Calculated properties

- Ba₆ThO₈ (Fm3̄m): r²SCAN density ρ 5.93 g/cm^3, E_hull (compound itself excluded from the hull) 32 meV per atom, energy of cohesion 5.75 eV per atom
- Ca2CdSe3 (P3m1): r2SCAN+rVV10 density ρ 3.65 g/cm^3, E_hull (compound itself excluded from the hull) 259 meV per atom, energy of cohesion 3.85 eV per atom
- clinopyroxene CaNiGe₂O₆: HSE volume per atom 11.9 Å³/atom
- Al₅C₃N (P6₃/mmc), Asᵢ defect: the study of a defect (r2SCAN, against HSE06's band edges) formation energy of the defect with the Fermi level at mid-gap, under growth conditions that favour it 6.07 eV, interstitial formation energy at mid-gap (elemental reference) 5.20 eV
- (112̄0) Fe₂Ga₃ surface (P3̄m1): RPBE nitrogen adsorption energy calculated with the RPBE functional 0.18 eV
- Mn₂₄Ni₅ (C2): r²SCAN E_f 0.05 eV per atom
- PdBe3Cd4Sn8P16 (I-4): r²SCAN bulk modulus B 71 GPa
- (100) spinel MnRh₂O₄ surface: r2SCAN+U+rVV10 ionization energy 4.21 eV
- MgZn₂S₃ (Cmc2₁): HSE06 with spin-orbit coupling where it matters, averaged at 300 K, over all directions avg. mh* at the HSE06 level 1.39 mₑ
- Fe4Al3Si (P4/mmm), (110) surface, slab: large: r²SCAN r²SCAN adsorption energy of S -2.18 eV
- Sc5Ga2Sb (I4/mcm): r²SCAN E_f -0.73 eV per atom
- (111) FePd₆Au surface (Fm3̄m): r²SCAN (remark: on the FePd3 side of (111), S next to Fe and Pd, H to Pd) dissociation barrier of adsorbed H₂S (r2SCAN) 0.00 eV, r2SCAN transition-state energy for H₂S dissociation -0.778 eV, r2SCAN dissociative adsorption energy of H₂S (adjacent fragments) -1.70 eV
- α-AgSbS2 (C2/c), (101) surface: r2SCAN+rVV10 ionization energy 5.17 eV
- HfW₂O₈ (C2/c): r²SCAN clamped-ion permittivity ε∞ computed with the r2SCAN functional 4.31
- Bi₃SbTe₆ (P2₁/m): r2SCAN+rVV10 exfoliation energy per unit area 38.5 meV/Å²
- (101̄1) BaZn₂As₂ surface (P3̄m1): r²SCAN surface energy 0.34 J/m2
- (011̄2) Pr₂CuGa₃ surface (P3m1): r²SCAN surface energy 1.02 J/m2
- RhZr₂₃N₁₂ (Pmm2), no spin: r²SCAN volume per atom 15.9 Å³/atom
- SrEr₂Se₄ (Pnma): r2SCAN+rVV10 shear modulus μ 32 GPa, Young's modulus E 81 GPa
- (001) TaNi₅ surface (Cmmm), no spin: r²SCAN surface energy 2.66 J/m2
- Y5SnSe4 (I4/m): r2SCAN+rVV10 bulk modulus B 78 GPa
- AgNb₂Te₄ (C2/m): GGA-PBEsol calculated VBM–CBM gap 0.00 eV
- (110) Bi₃GaO₆ surface (Cmc2₁): r²SCAN energy of adsorption of H₂O using the density functional chosen for this attempt -0.62 eV
- CuAu-ordered GaSb₀.₅As₀.₅: HSE06+D3 E_f -0.27 eV per atom